First-principles data

| compound | space group | theory | remark | net magnetization [μB/atom] |
|---|---|---|---|---|
| MgPd2Cd2 | I4/mmm | DFT (PBEsol) | - | 0.0 |
| LiYCu4 | F-43m | DFT (PBEsol) | - | 0.0 |
| PtPr | Pnma, no. 62 | r²SCAN+rVV10 | 4f moments left out | 0.0 |
| AgSbP2S6 | P21 | r2SCAN meta-GGA | - | 0.0 |
| Pt3CaSi2 | C2/m, no. 12 | r2SCAN meta-GGA | - | 0.0 |
| LiCuSb2S4 | Pmn21 | r²SCAN+rVV10 | - | 0.0 |
| Cu2LuLiP2 | P-3m1, no. 164 | r2SCAN meta-GGA | - | 0.0 |
| PtCaSi | Pnma, no. 62 | r2SCAN meta-GGA | - | 0.0 |